Calculated properties

With TASK, we obtain for carbon on the oxygen site near the interface of a-Al2O3 on a-InGa3Zn2O8 (1.8 Å from interface 1 on the amorphous InGa3Zn2O8 side) (remark: one site in one model; a metastable level in HSE06; the glass itself may hold the carrier; includes a wider rearrangement of the stack; an unsure charge correction; the same calculation in HSE06 missed its lab check) a thermodynamic charge-state transition energy (+4/+2) measured from the valence band top of amorphous InGa3Zn2O8 of 2.04 eV. With HISS, we obtain for oxygen interstitial close to the amorphous HfO2/amorphous InGa3Zn2O8 interface (z = 3.1 Å into a-HfO2 (z = 0 at interface 1), bonding neighbors: q = +2, 1 Hf + 2 O, and q = -2, 4 Hf) (remark: one site in one model; the defect moves or rebonds away from this site; the same calculation in HSE06 missed its lab check) a thermodynamic charge-state transition energy (+1/0) measured from the valence band top of amorphous InGa3Zn2O8 of 2.30 eV.